crystal; space group; case; theory; volume [Å^3/atom]
hexagonal WZrN₂; P6̄m2, no. 187; at a pressure of 4 GPa; r2SCAN; 10.9